{"formula": "Sn2BiTe", "sg": "I41/amd", "case": "119Sn Mössbauer spectrum", "xc": "r2SCAN+rVV10", "δ(Sn) relative to CaSnO3 or SnO2 [mm/s]": 2.96, "Mössbauer quadrupole splitting of tin [mm/s]": -0.97, "EFG V_zz (Sn) [×10²¹ V/m²]": 10.2, "EFG asymmetry (Sn)": 0.96}